Simulation summary

With r²SCAN+rVV10, we obtain for phenol adsorbed on SiOCH model surface of methylated a-SiO2 (2.8 Si-CH3/nm², 1.4 OH/nm²) (1.45 nm² supercell) (remark: one patch of a glass that a learned potential made; the slab may have a lower form) a change in the cell's dipole moment on adsorption (positive if its positive end points outward) of -0.12 e Å, a ΔE_ZPE of adsorption of 0.05 eV and a molar entropy of adsorption (harmonic) at 250 °C and 1 bar of -179 J/(mol K).